First-principles data

formula  symmetry  method  result
K4Sc3RuO8  R-3m  r2SCAN shifted to the HSE06 gap  ordinary index no at 589 nm (E ⊥ c) 2.04; refractive index along the c axis at 589 nm 1.89
CsHgF6  C2/m  r2SCAN shifted to the HSE06 gap  refractive index (589 nm, 42° from c) 1.90; n(589 nm) at 45° from the b axis 2.12; refractive index (589 nm, 52° from c) 2.21
Li4Y3NpSe8  R-3m  r2SCAN shifted to the HSE06 gap  ordinary index no at 589 nm (E ⊥ c) 2.80; refractive index along the c axis at 589 nm 2.53
C9H12O5  P-1, no. 2  r2SCAN+rVV10 shifted to the HSE06 gap  refractive index (589 nm, 14° from c) 1.57; n(589 nm) at 45° from the b axis 1.63; refractive index at 589 nm for light polarized at 39° to a 1.67
Li3BiI6  C2, no. 5  r2SCAN+rVV10 shifted to the HSE06 gap  refractive index (589 nm, 7° from c) 2.47; 589 nm index of refraction with vibration direction approximately normal to (100) 2.50; refractive index nb at 589 nm 2.53
KSb3O4Cl2  Amm2, no. 38  r2SCAN shifted to the HSE06 gap  index of refraction for a-polarized light (589 nm) 2.30; refractive index nb at 589 nm 2.30; refractive index along the c axis at 589 nm 2.13
BiAsO3  P21/m, no. 11  r2SCAN+rVV10 shifted to the HSE06 gap  index of refraction for a-polarized light (589 nm) 2.21; index of refraction at 589 nm for light polarized perpendicular to the ab-plane 2.28; refractive index nb at 589 nm 2.34
NaCu2F6  C2/m, no. 12  r2SCAN shifted to the HSE06 gap  refractive index nb at 589 nm 0.67; index of refraction at 589 nm for light polarized perpendicular to the ab-plane 1.61; index of refraction for a-polarized light (589 nm) 1.67
CuMn3Cl8  C2/m, no. 12  r2SCAN+U+rVV10 shifted to the HSE06 gap  refractive index nb at 589 nm 1.93; refractive index (589 nm, 10° from c) 1.94; 589 nm index of refraction with vibration direction approximately normal to (100) 2.18
Li2ReO3  R-3c, no. 167  r2SCAN shifted to the HSE06 gap  ordinary index no at 589 nm (E ⊥ c) 2.71; refractive index along the c axis at 589 nm 3.05
PbLaInCl6  P-31c, no. 163  r2SCAN+rVV10 shifted to the HSE06 gap  ordinary index no at 589 nm (E ⊥ c) 1.95; refractive index along the c axis at 589 nm 1.89
ZrS2Br2  P-1  r2SCAN+rVV10 shifted to the HSE06 gap  refractive index (589 nm, 45° from c) 2.39; refractive index at 589 nm for light polarized at 21° to a 2.44; n(589 nm) at 23° from the b axis 2.50
GaC4N2H4Cl3  C2/c, no. 15  r2SCAN+rVV10 shifted to the HSE06 gap  refractive index at 589 nm for light polarized at 33° to a 1.74; refractive index nb at 589 nm 1.82; refractive index (589 nm, 44° from c) 1.83
Ba2MoO3F4  Cc  r2SCAN shifted to the HSE06 gap  refractive index nb at 589 nm 1.79; refractive index (589 nm, 63° from c) 1.87; refractive index at 589 nm for light polarized at 27° to a 1.90
BaPrSn2S6  Pmc21  r2SCAN shifted to the HSE06 gap  index of refraction for a-polarized light (589 nm) 2.95; refractive index nb at 589 nm 2.96; refractive index along the c axis at 589 nm 2.97
Rb2IrAgH6  P-3m1, no. 164  r2SCAN shifted to the HSE06 gap  ordinary index no at 589 nm (E ⊥ c) 1.84; refractive index along the c axis at 589 nm 2.07